## C2H4OBr2 (P21212)
r2SCAN+D4 results
density: 2.56 g/cm³
energy above competing phases: 236 meV/atom

## CdTe (Pm-3n)
r2SCAN+rVV10 results
density: 4.60 g/cm³
cohesive energy: 2.28 eV/atom
experiment: CdTe (F-43m): density 5.86 g/cm³ (300 K), cohesive energy 99 kcal/mol, or 2.15 eV per atom

## Ag2PdBr6 (C2)
r²SCAN results
formation energy: -0.38 eV/atom

## BaHfF6 (R-3)
DD-r2SCANH with spin-orbit coupling results
excess of the least direct gap over the band gap by DD-r2SCANH: 0.00 eV

## CaHgO2 (R-3m)
r2SCANh results
volume: 17.2 Å³/atom

## Fe2VAl (I4/mmm), ISPIN = 1
r²SCAN results
formation energy: -0.21 eV/atom

## LaOsI (P-3m1)
vdW-DF-cx results
volume: 31.3 Å³/atom

## FeTeI7 (R3m)
GGA-PBE results
calculated band gap: 0.91 eV

## RhSn2 (I4/mcm)
GGA-PBE results
net magnetic moment: 0.00 μB/atom

## BaPd3AuSi (Cmcm)
the learned potential PET-MAD, at its own relaxed structure and not DFT's results
volume in a learned potential, at its own relaxed structure: 19.27 Å³ per atom
formation energy in a learned potential, at its own relaxed structures: -0.629 eV per atom
energy above rivals in a learned potential, at its own relaxed structures: 96 meV per atom

## Mn2In2O7 (Fd-3m)
r2SCAN+U results
formation energy: -1.91 eV/atom

## La2MnRuGe2 (P4/nmm)
r²SCAN results
density: 7.14 g/cm³
energy above competing phases: 32 meV/atom
cohesive energy: 4.89 eV/atom
states at Fermi level: 0.54 per eV per atom

## HBO2 (P41)
r²SCAN results
formation energy: -1.92 eV/atom
experiment: HBO2 (phase not stated): formation enthalpy -794.25 kJ/mol (298.15 K)

## ZnIn2Te4 (I-4)
r2SCAN with spin-orbit coupling results
split-off energy of the valence edge in r2SCAN: 0.803 eV
spin splitting at the valence edge in r2SCAN: 1 meV
Rashba coefficient of the valence edge in r2SCAN: 0.19 eV Å
spin splitting at the conduction edge in r2SCAN: 2 meV
Rashba coefficient of the conduction edge in r2SCAN: 0.26 eV Å

## BaAl2Se2S2 (F222)
HSE results
calculated least direct gap: 4.42 eV
density: 3.55 g/cm³

## LiRu4ZnP4 (P4/mmm)
r²SCAN results
volume: 14.5 Å³/atom

## Mg(BrO3)2 (P21)
r²SCAN results
density: 3.56 g/cm³
energy above competing phases: 132 meV/atom
cohesive energy: 2.92 eV/atom

## TlBaCl5 (C2/c)
r2SCAN+rVV10 results
density: 4.54 g/cm³
energy above competing phases: 50 meV/atom
cohesive energy: 3.38 eV/atom

## VF2 (Pa-3)
r2SCAN+U+rVV10 results
spin polarisation of a current along its best direction: 0.0 %
largest altermagnetic splitting: 0.00 eV
mean altermagnetic splitting: 0.000 eV
lead of the best altermagnetic order over the best other: -0.6 meV per magnetic atom

## Mn3B10 (P2/m), double counting: fixed, kelvin: 600
PBEsol+DMFT at 600 K with a fixed double counting results
magnetic ions' share of the states at the poorer edge of the gap by DMFT, taken as 0 if there is no gap or a wide band sets it: 0.0 %
mean lasting moment of the Mn atoms by DMFT: 0.3 μB

## Si2H6ClF (Pc)
r2SCAN+D4 results
volume: 14.5 Å³/atom

## SiP2O7 (R-3)
r²SCAN results
net magnetic moment: 0.00 μB/atom

## Nb6IrPt (Pm-3)
r²SCAN results
volume: 17.2 Å³/atom

## NaCrF4 (P21/c)
r2SCAN+U results
calculated band gap: 3.53 eV

## Ba2CoAsO6 (R-3m)
r²SCAN results
density: 6.42 g/cm³
energy above competing phases: 117 meV/atom
cohesive energy: 5.04 eV/atom
states at Fermi level: 0.29 per eV per atom

## K2PdH6 (Fm-3m)
r²SCAN results
density: 2.35 g/cm³
energy above competing phases: -17 meV/atom
cohesive energy: 2.50 eV/atom

## FeTiCl4 (C2/m)
r2SCAN+U+rVV10 results
density: 3.06 g/cm³
energy above competing phases: 24 meV/atom

## Ta3Nb2IrB2 (Amm2)
r²SCAN results
volume: 14.2 Å³/atom

## Cs2KBi (P63/mmc)
r2SCAN+rVV10 results
net magnetic moment: 0.00 μB/atom

## NaNiAs (P63/mmc)
r²SCAN results
bulk modulus: 53 GPa

## K3MnSbCO3 (P21)
r²SCAN results
largest atomic moment: 4.28 μB
magnetisation: 0.00 T
lead of parallel spins over the best other order: -264 meV per magnetic atom

## LuCo2P2 (I4/mmm)
r²SCAN results
largest atomic moment: 0.80 μB
magnetisation: 0.00 T
size of the spin polarisation at Fermi level: 0.0 %
lead of parallel spins over the best other order: -3 meV per magnetic atom